## Li2RhAl (space group F-43m)
DFT-r2SCAN results
formation energy: -0.49 eV/atom

## AuInClBr (space group Amm2)
rev-vdW-DF2 results
formation energy: -0.53 eV/atom

## SrIn (space group Pm-3m)
DFT-PBEsol results
volume: 32.1 A^3/atom

## FeCoNi (space group Pmm2)
SevenNet-l3i5 (machine-learned potential) results
remark: without LO-TO splitting
top zone-centre optical mode: 265 cm^-1

## NaCuS (space group P4/nmm)
PET-OMat-S (machine-learned potential) results
G_VRH: 25.92 GPa
E_VRH: 66.26 GPa
c11: 96.83 GPa
c12: 24.33 GPa
c13: 32.70 GPa
c33: 75.89 GPa

## Mg2ZnO3 (space group P-6m2), +1% biaxial strain in the (0001) plane, other dimensions held
mBJ results
orientationally averaged effective hole mass (harmonic average): 2.658 m₀

## Mo2CoNiSi8 (space group P2/m), at 8 GPa
DFT-PBE results
computed band gap: 0.00 eV

## CsAuO (space group Cmcm)
DFT-PBEsol results
remark: doubtful
orientationally averaged effective hole mass (harmonic average): 0.738 m₀

## NbW2MoS8 (space group Pmm2), +2% biaxial strain in the (010) plane, other dimensions held
PBE+D3(BJ) results
average distance from each atom to its closest neighbor: 2.423 Å
d_min(Mo–first shell): 2.426 Å
longest Mo bond length in the first coordination shell: 2.434 Å

## AlBN2 (space group P-4m2), +2% biaxial strain in the (100) plane
DFT-PBEsol results
remark: doubtful
orientationally averaged effective hole mass (harmonic average): 0.715 m₀

## ordered Ga0.25Al0.75N (space group P3m1), +3% biaxial strain in the (0001) plane, other dimensions held
DFT-PBEsol results
static dielectric constant ε0: 9.9

## nevskite (BiSe) (space group P-3m1), +1.5% biaxial strain in the (0001) plane, other dimensions held
PBE+D3(BJ) results
ΔE vs. the undeformed cell: 4.005 meV atom⁻¹
average in-plane stress (σxx + σyy)/2 (tensile > 0): 1.569 GPa

## Ga4AlPAs4 (space group I-4m2)
PBE0 results
computed direct gap Eg,dir: 2.355 eV

## GaAl5P3Sb3 (space group Cm)
DFT (LDA) results
a: 21.18 Å
b lattice parameter: 4.085 Å
lattice parameter c: 7.102 Å
crystal density: 3.797 g/cm^3
average distance from each atom to its closest neighbor: 2.433 Å
∠(a, c) of the conventional cell: 109.3 deg

## Hf5AlSiC3 (space group R3m), +2% biaxial strain in the (0001) plane, other dimensions held
DFT-PBEsol results
computed band gap: 0.00 eV

## ordered W0.75Mo0.25O3 (space group I4mm), -1.6% uniaxial strain along [110]
DFT-PBEsol results
computed band gap: 0.33 eV

## CaCuOSe (space group Pmmm)
DFT (LDA) results
mean Fermi speed: 5.297 10⁵ m/s

## SnWO5 (space group Cm), -0.75% biaxial strain in the (001) plane
PET-MAD-S 1.6 (machine-learned potential) results
volume: 12.7 A^3/atom

## SnSi3 (space group R3m), on the lattice of GeSi3
GFN1-xTB (tight binding) results
remark: without LO-TO splitting
top zone-centre optical mode: 512 cm^-1

## La2MnCoSi2 (space group P-4m2)
DFT (LDA) results
DOS within ~0.2 eV of EF: 0.987 states/eV per atom
largest atomic spin magnetic moment: 0.000 μ_B

## Sn4ZnSe5 (space group I4/mmm), at 1.5 GPa
DFT-PBE results
remark: doubtful
DOS within ~0.2 eV of EF: 0.093 states/eV per atom

## HgPbSe2 (space group P3m1)
DFT-PBE results
volume: 36.2 A^3/atom

## ordered Si2.5Ge0.5N4 (space group Pm)
DFT-PBE results
bulk modulus B0: 223 GPa

## Hf3NbN4 (space group R-3m)
vdW-DF-cx results
formation energy: -1.97 eV/atom